Calculated properties

Formula & Symmetry & Case & Functional & Remark & Result \\
\hline
BaZn2B2O6 & P-1 & Al substituting for Zn, 1 in 6 & HSE06 & doubtful: the cell isn't fully relaxed & calculated max. energy gap near E$_F$ 2.756 eV; calculated energy gap between occupied and unoccupied states 1.287 eV; M$_{tot}$ per cell 1 Bohr magnetons; maximum site-projected spin moment 0.105 Bohr magnetons \\
Co4Ni2Zn2C & P4/mmm & - & optPBE-vdW & - & DOS within ~0.4 eV of E$_F$ 1.022 states/eV per atom; spin polarisation near the Fermi level -51.71 %; maximum site-projected spin moment 1.510 Bohr magnetons \\
Sc$_6$PAs$_5$ & C2/m & - & PBEsol & - & ΔH$_f$ -1.44 eV per atom \\
LiNbO3-type nickel titanate & - & point defect F$_\text{O}$, 1 out of 24 & r²SCAN & not the ground state & M$_{tot}$ per cell 15 Bohr magnetons; maximum site-projected spin moment 1.647 Bohr magnetons \\
paolovite (Pd$_2$Sn) & - & point defect W$_\text{Sn}$, 1 out of 8 & rev-vdW-DF2 & doubtful: it includes the strain energy of another functional's geometry & substitution energy E$_{sub}$ 2.12 eV \\
cesium bromodiiodide (CsI$_2$Br) & Pnma & (001) slab, 14.5 Å thin film & HSE06 & - & calculated direct gap E$_g$,dir 3.101 eV \\
PbCdSn$_2$S$_4$ & Pm & - & LDA & doubtful: the gap is so narrow that the bands may be crossed or inverted & calculated band-gap energy 0.07 eV \\
orthorhombic K2RbI3 & Immm & (100)-oriented surface, thickness t = 10.0 Å & HSE06 & - & γ$_{surf}$ 0.17 J/m^2 \\
Mg$_8$LaSb$_6$(11$\bar{2}$0) surface & R$\bar{3}$ & 8.1 Å thin film & r²SCAN & - & WF 4.08 eV \\
CsNa2CuO2 & I4/mmm & neutral Na vacancy, 30-atom cell, from the pure elements & MACE-MPA-0+D3(BJ) (machine-learned potential) & - & ΔE$_f$ 1.63 eV \\
K$_2$Cd$_2$STe$_2$ & C2/m & point defect V$_\text{Te}^{×}$, 28-atom cell, μ$_i$ = μ$_i$(pure element) & LDA & doubtful: it includes the strain energy of another functional's geometry & ΔE$_f$ 2.25 eV \\
MgAl$_2$B$_6$(10$\bar{1}$0) surface & P6/mmm & 18.2 Å thin film & HSE06 & - & calculated band-gap energy 0.00 eV \\
RhCo$_2$Ni$_2$Al$_5$ & P4/mmm & - & mBEEF & - & DOS within ~0.2 eV of E$_F$ 0.301 states/eV per atom; spin polarisation near the Fermi level 11.57 %; maximum site-projected spin moment 0.727 Bohr magnetons \\
Ta$_4$PtNi & P4/mcc & - & EAM (force field) & - & lowest zone-centre optic mode frequency (negative when imaginary) 47.04 cm-1 \\
Hf2TiGe2 & P4/mbm & (100) surface, 10.3 Å film & r²SCAN & - & γ$_{surf}$ 2.38 J/m^2 \\
PtTa$_2$S$_6$ & C2/m & point defect Br$_\text{S}$ (site 2 of 3), 1 out of 18 & r²SCAN & - & DOS within ~0.4 eV of E$_F$ 0.134 states/eV per atom \\
V$_5$Se$_4$(110) surface & I4/m & 19.5 Å thin film & HSE06 & doubtful: it includes the strain energy of another functional's geometry & γ$_{surf}$ 0.43 J/m^2 \\
MnZn$_2$O$_3$ & Cc & point defect V$_\text{Zn}^{×}$ (site 2 of 2), 36-atom simulation cell & r²SCAN & - & M$_{tot}$ per cell 2 Bohr magnetons; maximum site-projected spin moment 4.139 Bohr magnetons \\
In$_4$Se$_3$S & P3m1 & - & r²SCAN+D3(BJ) & - & ΔH$_f$ -0.68 eV per atom \\
CuGaTe2 & P3m1 & - & rev-vdW-DF2 & - & DOS within ~0.4 eV of E$_F$ 0.305 states/eV per atom \\
TiAl$_8$(100) surface & I4/mmm & 8.6 Å thin film & LDA & doubtful & DOS within ~0.2 eV of E$_F$ 0.649 states/eV per atom \\
Mo5RuIrAl & Pmm2 & - & r²SCAN-L & - & DOS within ~0.4 eV of E$_F$ 0.637 states/eV per atom \\
Y3SeS2 & P-3m1 & La substituting for Y (next to 6 S), 1 in 12 & OFR2 & - & DOS within ~0.4 eV of E$_F$ 0.498 states/eV per atom \\
InAu$_3$ & Fm$\bar{3}$m & - & WC & - & ΔH$_f$ -0.10 eV per atom \\
La$_2$Rh$_3$AuSb$_4$ & C222 & point defect Zr$_\text{La}$, 1 out of 6 & WC & - & DOS within ~0.4 eV of E$_F$ 0.460 states/eV per atom \\
Mo$_2$Ru$_4$CuAl(11$\bar{2}$0) surface & R$\bar{3}$m & 10.6 Å thin film & r²SCAN & - & γ$_{surf}$ 2.72 J/m^2 \\
ZrNbRuC(11$\bar{2}$0) surface & P$\bar{6}$m2 & 7.8 Å thin film & r²SCAN & - & calculated band-gap energy 0.00 eV \\
In$_5$GaP$_3$As$_3$ & Pmm2 & point defect N$_\text{P}$ (site 3 of 3), 1 out of 6 & r²SCAN+SOC & doubtful: it includes the strain energy of another functional's geometry & substitution energy E$_{sub}$ 1.39 eV \\
LaBi$_3$Fe$_4$O$_{12}$ & Pm & point defect V$_\text{Bi}^{×}$ (site 2 of 3), 40-atom simulation cell & HSE06 & - & calculated max. energy gap near E$_F$ 1.057 eV; calculated energy gap between occupied and unoccupied states 0.000 eV; M$_{tot}$ per cell 37 Bohr magnetons; maximum site-projected spin moment 4.109 Bohr magnetons \\
MgScCuZn & F-43m & neutral Mg-on-Cu antisite, 32-atom cell, from the pure elements & PET-OMAD-S (machine-learned potential) & - & ΔE$_f$ 0.65 eV \\
In$_2$Ga$_3$P$_4$Sb & P1 & point defect V$_\text{In}^{×}$ (site 1 of 2), 30-atom simulation cell & PBEsol & - & calculated energy gap between occupied and unoccupied states 0.000 eV \\
Sr$_2$MgSb$_2$ & Cmc2$_1$ & - & r²SCAN & - & V/N 34.3 Å³ per atom \\